wurtzite GaN (space group P63mc), Ge on Ga's site next to a vacancy of Ga, charge +1, spin 3/2, about C1 symmetry, nucleus: Ga with 4 N at 1.92 to 1.97 Å, 4.77 Å from the atom with the most spin | DD-PBE0 on HSE06 geometries (remark: the ground state is unsure; the isotropic part lacks core polarization) | isotropic ⁶⁹Ga hyperfine coupling a -32.9 MHz | axial ⁶⁹Ga hyperfine coupling b (A∥ = a + 2b) 0.25 MHz
monoclinic gallium oxide, substitutional N impurity at the O site complexed with a substitutional N impurity at the O site, charge -1, spin 1/2, on the O site with 3 Ga at a mean 1.87 Å and the O site with 3 Ga at a mean 1.87 Å, about C2h symmetry, nucleus: Ga with 1 N at 1.90 Å and 5 O at 1.97 to 2.15 Å, 1.9 Å from the atom with the most spin, mean of 2 alike | r2SCAN on HSE06 geometries (remark: this charge is never the stable one; the isotropic part lacks core polarization; in a test radical the isotropic part was over 25% off the all-electron value) | isotropic ⁶⁹Ga hyperfine coupling a -87.6 MHz | axial ⁶⁹Ga hyperfine coupling b (A∥ = a + 2b) 2.00 MHz